Computed values

- tetragonal TiBaN2 (P4/nmm), point defect V_Ti^{0}, 32-atom cell, chemical potentials of the pure elements: DFT-HSE06 (remark: doubtful: it includes the strain energy of another functional's geometry) ΔEf 11.50 eV
- Ba2CaTaO6 (C2/m), neutral Ba interstitial, 30-atom cell, from the pure elements: TM (remark: doubtful: it includes the strain energy of another functional's geometry) ΔEf 1.08 eV
- tetragonal SnCo2Mn (P4/mmm), point defect V_Sn^{0}, 32-atom cell, chemical potentials of the pure elements: PET-OMat-S (machine-learned potential) ΔEf 2.78 eV
- monoclinic ZrHf2ScN4 (P2/m), point defect V_Hf^{0} (site 1 of 2), 32-atom cell, chemical potentials of the pure elements: DFT-PBEsol ΔEf 3.57 eV
- rhombohedral SnZnO3 (R32), point defect H_i^{0}, 40-atom cell, chemical potentials of the pure elements: r2SCAN+D3(BJ)-ATM ΔEf 1.35 eV
- triclinic Bi2S3 (P-1), point defect V_S^{0} (2-fold site), 30-atom simulation cell, Bi-rich chemical potentials: optB88-vdW (remark: doubtful: it includes the strain energy of another functional's geometry) ΔEf 0.91 eV
- orthorhombic LaAsS (Pnma), point defect As_S^{0}, 48-atom cell, chemical potentials of the pure elements: DFT-r2SCAN ΔEf 3.03 eV
- tetragonal Zn11Ca (I41/amd), point defect V_Zn^{0} (site 3 of 3), 24-atom simulation cell, Ca-rich chemical potentials: DFT (LDA) (remark: doubtful: it includes the strain energy of another functional's geometry) ΔEf 1.43 eV
- PbHfO3 (Ima2), neutral O vacancy (2-fold site), 30-atom cell, from the pure elements: DFT-HSE06 (remark: doubtful: it includes the strain energy of another functional's geometry) ΔEf 5.29 eV
- tetragonal SnHfO4 (I-4m2), point defect V_Hf^{0}, 30-atom cell, chemical potentials of the pure elements: MACE-MPA-0+D3(BJ) (machine-learned potential) ΔEf 17.26 eV
- rhombohedral ScY3La3Se8 (R-3m), point defect Sc_Se^{0} (5-fold site), 30-atom cell, chemical potentials of the pure elements: r2SCAN+SOC (remark: doubtful: it includes the strain energy of another functional's geometry) ΔEf 4.61 eV
- Ir2PtNiAl4 (P4mm), neutral Al vacancy (next to 6 Al, 4 Ir and 4 Pt), 32-atom cell, from the pure elements: PET-OMat-S (machine-learned potential) ΔEf 1.90 eV
- cubic TiScBa2O6 (Fm-3m), point defect V_Ba^{0}, 30-atom cell, chemical potentials of the pure elements: DFT-HSE06 (remark: doubtful: it includes the strain energy of another functional's geometry) ΔEf 9.66 eV
- MgAuCu2 (P4/mmm), neutral Au vacancy, 32-atom cell, from the pure elements: DFT-PBEsol ΔEf 1.63 eV
- orthorhombic SnPtTe (Pca21), point defect V_Sn^{0}, 24-atom cell, chemical potentials of the pure elements: MACE-MPA-0 (machine-learned potential) ΔEf 2.57 eV
- tetragonal Mo5W2Nb (I4/mmm), point defect V_Mo^{0} (next to 2 Mo, 2 Nb and 4 W), 32-atom cell, chemical potentials of the pure elements: PET-OMAD-S (machine-learned potential) ΔEf 3.27 eV
- cubic AlY3O (Pm-3m), point defect Al_Y^{0}, 40-atom cell, chemical potentials of the pure elements: DFT-HSE06 (remark: doubtful: it includes the strain energy of another functional's geometry) ΔEf 1.65 eV
- SrPd2SnAs (P4/nmm), neutral As vacancy, 30-atom cell, from the pure elements: DFT-HSE06 (remark: doubtful: it includes the strain energy of another functional's geometry) ΔEf 0.96 eV
- TiS3, point defect Ti_S^{0} (4-fold site) in a sheet, 32-atom simulation cell, Ti-rich chemical potentials: SevenNet-0 (machine-learned potential) ΔEf -0.52 eV
- In7AlAs8 (Pmm2), neutral In vacancy (site 4 of 5), 32-atom cell, from the pure elements: DFT (LDA) (remark: doubtful: it includes the strain energy of another functional's geometry) ΔEf 3.58 eV
- orthorhombic ZnCd3S3Se (Amm2), point defect Cd_i^{0}, 32-atom cell, chemical potentials of the pure elements: r2SCAN+SOC (remark: doubtful: it includes the strain energy of another functional's geometry) ΔEf 2.26 eV
- monoclinic Sn2Ge6Se7Te (Pm), point defect V_Ge^{0} (site 3 of 6), 32-atom cell, chemical potentials of the pure elements: rev-vdW-DF2 (remark: doubtful: it includes the strain energy of another functional's geometry) ΔEf 1.72 eV
- Pd8Ga2Ge (Immm), neutral O interstitial, 33-atom cell, from the pure elements: DFT-r2SCAN ΔEf -0.48 eV
- tetragonal Mg2BaP2 (I4/mmm), point defect Mg_P^{0}, 45-atom cell, chemical potentials of the pure elements: DFT-PBEsol ΔEf 3.63 eV
- rhombohedral Zn5Hg2Te7 (R3m), point defect V_Hg^{0} (site 1 of 2), 42-atom cell, chemical potentials of the pure elements: DFT-PBEsol (remark: doubtful: it relaxed to a cell whose proportions differ from the given one's by over 8%) ΔEf 1.10 eV
- Pd2AuZn (P4/mmm), neutral Au-on-Zn antisite, 32-atom cell, from the pure elements: PET-MAD-S 1.6 (machine-learned potential) ΔEf 1.22 eV
- Bi2Sb2Se3Te3, point defect Sb_Te^{0} (6-fold site) in a sheet, 20-atom cell, chemical potentials of the pure elements: SevenNet-l3i5 (machine-learned potential) ΔEf 0.89 eV
- hexagonal Cu2Pt3Ca (P6/mmm), point defect V_Cu^{0}, 36-atom cell, chemical potentials of the pure elements: DFT-r2SCAN ΔEf 0.97 eV
- cubic InZnCaBa (F-43m), point defect Ba_Ca^{0}, 32-atom cell, chemical potentials of the pure elements: DFT-HSE06 (remark: doubtful: it includes the strain energy of another functional's geometry) ΔEf 0.35 eV
- orthorhombic ZnMg4Sr (Pmma), point defect Sr_Mg^{0} (next to 8 Mg, 2 Sr and 2 Zn), 24-atom cell, chemical potentials of the pure elements: SCAN (remark: doubtful: it includes the strain energy of another functional's geometry) ΔEf 0.71 eV
- Zr4GeP2 (P21/m), neutral Zr-on-Ge antisite, 28-atom cell, from the pure elements: MS-PBEl (remark: doubtful: it includes the strain energy of another functional's geometry) ΔEf 3.62 eV
- monoclinic SbSBr (C2/m), point defect V_Br^{0}, 36-atom cell, chemical potentials of the pure elements: PET-OMat-S (machine-learned potential) (remark: doubtful: it includes the strain energy of another functional's geometry) ΔEf 1.77 eV